{"compound": "Hf2MoZn2(1 0 0) slab", "space_group": "Cmmm", "system": "slab thickness = 7.3 Å", "method": "r2SCAN", "remark": "doubtful", "N(E) within ~0.2 eV of E_F [states/eV per atom]": 1.012}
{"compound": "γ-CuMoO4", "space_group": "P-1", "system": "Fe substituting for Cu (site 1 of 3), 1 in 6", "method": "HSE06", "remark": "doubtful: the run may have ended in a false, metastable or unconverged electronic or spin state", "calculated widest band gap in the vicinity of the Fermi level [eV]": 1.596, "calculated energy gap between occupied and unoccupied states [eV]": 0.489, "total magnetic moment per cell [Bohr magnetons]": 5}